LDA run on Zr2TiPdTe8, neutral missing Te atom (V_{Te}) (site 6 of 8) in a sheet, 36-atom cell (remark: doubtful) finished: work function φ = 4.9 eV
r²SCAN run on 4H-BaCrO3 (space group P63/mmc, hexagonal), neutral missing O atom (V_{O}) (site 2 of 2), 40-atom cell, from the pure elements (remark: not the ground state; doubtful: it includes the strain energy of another functional's geometry) finished: E_f = 2.6 eV
r²SCAN+rVV10 run on MoOI3Cl (space group Cm, monoclinic) (remark: doubtful: the cell and its end members may not have kept one structure) finished: energy relative to the composition-weighted average of MoOCl4 and MoOI4 in their I4 forms = 8.984 meV per atom
PBEsol+DMFT run on VMn2As (space group Fm-3m), (110) surface, 8.0 Å film finished: computed Eg = 0.0 eV
PET-OMat-S (machine-learned potential) run on Fe4Ni3 (space group P-1, triclinic), neutral missing Ni atom (V_{Ni}) (site 2 of 3), 28-atom cell, Fe-rich finished: E_f = 1.9 eV
r²SCAN+SOC run on MgY3Ag4 (space group P4/mmm, tetragonal), Cu at the Ag position (Cu_{Ag}), 1 in 16 (remark: doubtful: it includes the strain energy of another functional's geometry) finished: ΔE_sub = 0.3 eV
EAM (force field) run on Au4Cu (space group I4/mmm, tetragonal), (101)-oriented surface, 5.7 Å film finished: surface formation energy = 1.3 J m-2 [expt.: Cu0.2Au0.8 (alloy): mean surface energy = 1.14 J/m² (1123 K)]
HSE06+D3 run on Pd2Se3 (space group Cmcm, orthorhombic), nanosheet, 3 layers finished: energy of cleavage = 0.3 J m-2
PET-OMAD-S (machine-learned potential) run on Na2LaSbTe2S2 (space group P2/m, monoclinic) finished: bulk modulus K = 23 GPa
MS-PBEl run on Nb5V (space group C2/m, monoclinic), Hf at the Nb position (Hf_{Nb}) (site 3 of 3), 1 in 20 finished: mean density of states in a window of roughly ±0.4 eV centred on EF = 1.409 states/eV per atom
WC run on CoPd2Al3 (space group P4/mmm), Au substituting for Co, 1 in 4 (remark: doubtful) finished: net spin magnetisation per cell = 1.755 μB
MACE-MPA-0 (machine-learned potential) run on MgCeSn2 (space group I-42m, tetragonal) finished: mean atomic volume = 26 Å³/atom
PET-OMat-S (machine-learned potential) run on Ni3PtO8 (space group P-3m1, trigonal) (remark: doubtful: it includes the strain energy of another functional's geometry) finished: energy relative to the composition-weighted average of NiO2 and PtO2 in their P-3m1 forms = 7.951 meV per atom
r²SCAN run on rhombohedral lanthanum aluminium oxide (space group R-3c, rhombohedral), In at the Al position (In_{Al}), 1 in 8 finished: lattice parameter a = 5.443 Å, cell parameter along the c axis = 13.25 Å, average bond length at the dopant site (6 nearest neighbors) = 2.086 Å, relative change in volume per atom = 3.869 %
PBEsol run on Nb2CoPtGe2 (space group Pmc21, orthorhombic) finished: mean density of states in a window of roughly ±0.4 eV centred on EF = 0.609 states/eV per atom, energy relative to the composition-weighted average of NbCoGe and NbPtGe in their Pnma forms = -4.713 meV per atom
HSE06 run on La2AuSi2 (space group C2/m, monoclinic) (remark: doubtful: it includes the strain energy of another functional's geometry) finished: ΔEf = -0.9 eV per atom
PBEsol run on CaCu6Si2 (space group P4/mmm, tetragonal), neutral Si antisite on the Cu site (Si_{Cu}) (6-fold site), 36-atom cell, from the pure elements finished: E_f = -0.1 eV
HSE06 run on ZrNbMo2Cr4C4 (space group I4mm, tetragonal) finished: bulk modulus K = 285 GPa
r²SCAN run on Li2TlCl3, slab cut parallel to the (010) plane, about 8 Å thick (on the ordered crystal's own axes), with In for the outermost Tl finished: electron affinity (EA) = 3.0 eV
r²SCAN run on Heusler HfPd2Sn (space group Fm-3m, cubic), (110)-oriented surface, 9.2 Å film finished: mean density of states in a window of roughly ±0.2 eV centred on EF = 0.540 states/eV per atom
AM05 run on Pt9Cu2In (space group P4/mmm, tetragonal), neutral missing Pt atom (V_{Pt}) (site 1 of 4), 24-atom cell, from the pure elements (remark: doubtful: it includes the strain energy of another functional's geometry) finished: E_f = 1.3 eV
HSE06 run on KScRu2O6 (space group Imm2), (100) surface, 11.3 Å film finished: largest on-site spin moment = 1.236 μB
WC run on CaFeNiSi2 (space group I-4m2, tetragonal), (100)-oriented surface, 9.7 Å film (remark: doubtful) finished: work function φ = 3.7 eV
LDA run on Bi4Sb2Se3Te6 (space group P3m1, trigonal) finished: computed largest gap near EF = 0.238 eV, computed energy separation between the highest filled and lowest empty states = 0.238 eV